Computed values

## Ca₂LaRuO₆ (calcium lanthanum ruthenium oxide) (space group Pc), 300 K
r2SCAN results
cubic forces at classical thermal displacements percent of harmonic: 16
four phonon percent of heat carrying phonons scattering: 14
tunnelling percent of conductivity: 22

## PdSiS₃ (space group C2/m), 300 K
r²SCAN+rVV10 results
cubic forces at classical thermal displacements percent of harmonic: 16
four phonon percent of heat carrying phonons scattering: 11
tunnelling percent of conductivity: 1